Calculated properties

crystal  symmetry  theory  remark  ΔE_mix vs. P6/mmm LaC8 and P6/mmm LaB8 [meV/atom]
LaB4C4  No. 187  DFT (r2SCAN)  doubtful: the cell and its end members may not have kept one structure  -379.8